Computed values

At the r²SCAN+rVV10 level, (cyclopentadienyl)tris(dimethylamido)hafnium adsorbed on a full inhibitor layer of 1,2,4-triazole (bound by triazole + OH* → C2H2N3* + H2O; 3.4 per nm²) on amorphous SiO2 with 4.1 OH per nm² (1.45 nm² cell) (remark: one patch of a glass that a learned potential made; the slab has a lower form) shows a shortest distance from the molecule's N to an inhibitor's H of 2.38 Å, a height of the precursor's Hf above the undisturbed layer's top heavy atom of 1.8 Å and a net Bader charge of the adsorbed molecule of 0.04 e.
At the r²SCAN+rVV10 level, tetrakis(dimethylamido)hafnium adsorbed on a full inhibitor layer of butylphosphonic acid (bound by BuPO3H2 + OH* → PC4H10O3* + H2O; 3.3 per nm²), less one molecule per cell, on a-HfO2 with an OH site density of 6.7 sites/nm² (slab cell with a surface area of 1.19 nm²) (remark: one patch of a glass that a learned potential made) shows a shortest distance from the molecule's N to an inhibitor's H of 1.78 Å, a height of the precursor's Hf above the undisturbed layer's top heavy atom of -0.7 Å and a net Bader charge of the adsorbed molecule of 0.08 e.
At the r²SCAN+rVV10 level, tetrakis(dimethylamido)hafnium adsorbed on a full inhibitor layer of pyridine (bound by pyridine → C5H4N* + ½ H2; 4.7 per nm²) on bare Cu(111) (1.48 nm² cell) shows a shortest distance from the molecule's N to an inhibitor's H of 2.43 Å, a height of the precursor's Hf above the undisturbed layer's top heavy atom of 4.1 Å and a net Bader charge of the adsorbed molecule of 0.01 e.
At the r²SCAN+rVV10 level, (cyclopentadienyl)tris(dimethylamido)hafnium adsorbed on a full inhibitor layer of HCOOH (bound by HCOOH → CHO2* + ½ H2; 7.6 per nm²) on bare Ru(0001) (1.57 nm² cell) shows a shortest distance from the molecule's N to an inhibitor's H of 2.24 Å, a height of the precursor's Hf above the undisturbed layer's top heavy atom of 3.9 Å and a net Bader charge of the adsorbed molecule of 0.04 e.
At the r²SCAN+rVV10 level, tetrakis(dimethylamido)hafnium adsorbed on a full inhibitor layer of butyltrihydroxysilane (bound by Si(nBu)(OH)3 + NH2* → SiC4H11O3* + NH3; 3.4 per nm²), less one molecule per cell, on a-Si3N4 surface bearing 4.3 NH2 groups and 4.3 NH groups per nm² (slab cell with a surface area of 1.16 nm²) (remark: one patch of a glass that a learned potential made; the reference layer relaxed to a lower form; the slab has a lower form) shows a shortest distance from the molecule's N to an inhibitor's H of 1.77 Å, a height of the precursor's Hf above the undisturbed layer's top heavy atom of -0.8 Å and a net Bader charge of the adsorbed molecule of 0.08 e.
According to r²SCAN+rVV10, (cyclopentadienyl)tris(dimethylamido)hafnium adsorbed on a full inhibitor layer of pyrrole (bound by pyrrole → C4H4N* + ½ H2; 4.7 per nm²), less one molecule per cell, on bare tungsten(110) (slab cell with a surface area of 1.48 nm²) has a shortest distance from the molecule's N to an inhibitor's H of 2.28 Å, a height of the precursor's Hf above the undisturbed layer's top heavy atom of 1.3 Å and a net Bader charge of the adsorbed molecule of 0.00 e.
At the r²SCAN+rVV10 level, bis(tert-butylimido)bis(dimethylamido)molybdenum adsorbed on a full inhibitor layer of acetic acid (bound by AcOH → C2H3O* + O* + ½ H2; 3.9 per nm²) on bare molybdenum(110) (slab cell with a surface area of 1.54 nm²) shows a shortest distance from the molecule's N to an inhibitor's H of 2.47 Å, a height of the precursor's Mo above the undisturbed layer's top heavy atom of 3.0 Å and a net Bader charge of the adsorbed molecule of 0.03 e.